Calculations on BaCu(SeO3)2 (P21/c) with HSE06 yield an electronic permittivity of 3.27, a refractive index of 1.81, a birefringence of 0.045, a reflectance below the gap of 0.083 and an electronic polarisability of 16.1 Å³ per formula unit.
Calculations on K2AgVS4 (Fddd) with HSE06 yield an electronic permittivity of 4.37, a refractive index of 2.09, a birefringence of 0.320, a reflectance below the gap of 0.124 and an electronic polarisability of 25.6 Å³ per formula unit.
Calculations on BaP3 (P2_1/c, #14) with HSE06 yield an electronic permittivity of 8.41, a refractive index of 2.90, a birefringence of 0.371, a reflectance below the gap of 0.237 and an electronic polarisability of 17.0 Å³ per formula unit.
Calculations on LiZr2(PO4)3 (R-3c, #167) with HSE06 yield an electronic permittivity of 2.77, a refractive index of 1.66, a birefringence of 0.010, a reflectance below the gap of 0.062 and an electronic polarisability of 21.9 Å³ per formula unit.
With r²SCAN and r²SCAN+rVV10, we obtain for Ba6Te2Se3S (C2/m, #12) an electronic permittivity of 4.97, an ionic permittivity of 7.73, a refractive index of 2.23, a birefringence of 0.005, a reflectance below the gap of 0.145 and an electronic polarisability of 61.7 Å³ per formula unit.
With r²SCAN and r²SCAN+rVV10, we obtain for BiInS (C2/m) an electronic permittivity of 10.1, an ionic permittivity of 3.77, a refractive index of 3.17, a birefringence of 0.592, a reflectance below the gap of 0.271 and an electronic polarisability of 16.1 Å³ per formula unit.
Calculations on RaF2 (Fm-3m, #225) with r2SCAN yield an electronic permittivity of 2.29, an ionic permittivity of 5.46, a refractive index of 1.51, a birefringence of 0.000, a reflectance below the gap of 0.042 and an electronic polarisability of 4.70 Å³ per formula unit.
With HSE06, we obtain for GaVO3 (P6_3/mmc, #194) an electronic permittivity of 4.20, a refractive index of 2.05, a birefringence of 0.093, a reflectance below the gap of 0.119 and an electronic polarisability of 6.40 Å³ per formula unit.